With PET-OMat-S (machine-learned potential), we obtain for orthorhombic VIr a formation enthalpy of -0.52 eV per atom.
With AM05, we obtain for CoPdB2 in P21/c (2 + 2 superlattice) (remark: doubtful: it includes the strain energy of another functional's geometry) a formation enthalpy of -0.19 eV per atom.
Calculations on Sc3GeS2 in Immm with TM (remark: doubtful: it includes the strain energy of another functional's geometry) yield a formation enthalpy of -1.66 eV per atom.
Calculations on Ca2CdZnSe4 in Pmm2 with PET-MAD-S 1.6+D3(BJ) (machine-learned potential) yield a formation enthalpy of -1.35 eV per atom.
With DFT-PBEsol, we obtain for AgGa3P2Se2 in P-4m2 a formation enthalpy of -0.39 eV per atom.
Calculations on NbCuNi in Pma2 (2 + 2 superlattice) with SevenNet-l3i5 (machine-learned potential) yield a formation enthalpy of -0.07 eV per atom.
Calculations on Y5P in R-3m with DFT-r2SCAN yield a formation enthalpy of -0.54 eV per atom.
Calculations on LaNb2Si2C in P4/mmm with WC (remark: doubtful: it includes the strain energy of another functional's geometry) yield a formation enthalpy of -0.65 eV per atom.
With DFT-r2SCAN, we obtain for VPd2 in Immm a formation enthalpy of -0.28 eV per atom.
With PET-MAD-S 1.6 (machine-learned potential), we obtain for Mo2RuPtSi2 in Pmc21 (1 + 1 superlattice) a formation enthalpy of -0.45 eV per atom.
With vdW-DF-C09, we obtain for Cu6InSn in P4/nmm (2 + 2 superlattice) a formation enthalpy of 0.05 eV per atom.
Calculations on SrS3 in Aea2 with PET-MAD-S 1.6 (machine-learned potential) yield a formation enthalpy of -1.25 eV per atom.
With SOGGA, we obtain for VMoB3 in Amm2 (1 + 1 superlattice) a formation enthalpy of -0.70 eV per atom.
Calculations on cubic CaSiO3 perovskite with DFT-PBEsol yield a formation enthalpy of -2.99 eV per atom. In the lab, CaSiO3 (pseudo-wollastonite) shows a formation enthalpy of -1628.4 kJ/mol (298 K).
Calculations on AgAuIn4 in P-3m1 (2 + 2 superlattice) with SOGGA (remark: doubtful: it includes the strain energy of another functional's geometry) yield a formation enthalpy of -0.03 eV per atom.
Calculations on CuAgIn2Te4 in Pm (1 + 1 superlattice) with SOGGA (remark: doubtful: it includes the strain energy of another functional's geometry) yield a formation enthalpy of -0.12 eV per atom.